Calculated properties

With DFT-r2SCAN, we obtain for the (11-20) surface of SrTa2O6 (space group P-31m) (10.6 Å film) an E$_{vac}$ − E$_{VBM}$ of 7.97 eV.

With HSE12, we obtain for the (001) surface of MgH2OCl2 (space group Pnma) (11.3 Å film) an E$_{vac}$ − E$_{VBM}$ of 6.59 eV.

With r²SCAN+rVV10, we obtain for a (0 0 1) slab of ScBiO$_{3}$ (space group P2$_{1}$/c, monoclinic) (3.8 Å thick film) an E$_{vac}$ − E$_{VBM}$ of 6.25 eV.

With r²SCAN+D4, we obtain for a sheet of CaS2C2O6F6 (space group R-3) (1 layer) an E$_{vac}$ − E$_{VBM}$ of 8.43 eV.

Calculations on a sheet of SbSeO with DFT-r2SCAN yield an E$_{vac}$ − E$_{VBM}$ of 5.04 eV.

Calculations on a neutral Hf vacancy (site 2 of 4) in a sheet of Hf4S7Se (36-atom cell) with HSE12 (remark: doubtful) yield an E$_{vac}$ − E$_{VBM}$ of 6.97 eV.

Calculations on a (1 0 0) slab of avogadrite (KBF$_{4}$) (4.3 Å thick film) with rev-vdW-DF2 yield an E$_{vac}$ − E$_{VBM}$ of 8.94 eV.

With DFT (LDA), we obtain for a (0 0 1) slab of LaVO$_{4}$ (space group I4$_{1}$/a, tetragonal) (11.9 Å thick film) an E$_{vac}$ − E$_{VBM}$ of 7.10 eV.

Calculations on a (1 0 0) slab of Hg$_{4}$ZnSe$_{2}$Te$_{3}$ (space group Imm2, orthorhombic) (4.4 Å thick film) with PBEsol+D3 yield an E$_{vac}$ − E$_{VBM}$ of 5.11 eV.

Calculations on a 2D sheet of Sb$_{4}$S$_{2}$SeTe$_{3}$ (space group Cm, monoclinic) (1-layer-thick film) with vdW-DF-C09 (remark: doubtful) yield an E$_{vac}$ − E$_{VBM}$ of 6.04 eV.

Calculations on the (11-20) surface of CaZnSbH (space group R3m) (4.3 Å film) with DFT-HSE06 yield an E$_{vac}$ − E$_{VBM}$ of 4.91 eV.

With r²SCAN+rVV10, we obtain for the (11-20) surface of ULa2O6 (space group P-3m1) (7.8 Å film) an E$_{vac}$ − E$_{VBM}$ of 4.97 eV.

With HSE12s, we obtain for a (1 0 0) slab of Li$_{3}$ClI$_{2}$ (space group Imm2, orthorhombic) (4.3 Å thick film) an E$_{vac}$ − E$_{VBM}$ of 7.63 eV.

Calculations on a (1 1 0) slab of chalcopyrite AgInSe$_{2}$ (space group I$\bar{4}$2d, tetragonal) (8.6 Å thick film) with SCAN yield an E$_{vac}$ − E$_{VBM}$ of 5.88 eV.

With DFT (LDA), we obtain for the (010) surface of CsAsH (space group C2/m) (11.3 Å film) an E$_{vac}$ − E$_{VBM}$ of 2.20 eV.

With DFT-PBEsol, we obtain for the (001) surface of InGa2AlO6 (space group C2/c) (10.4 Å film) an E$_{vac}$ − E$_{VBM}$ of 6.71 eV.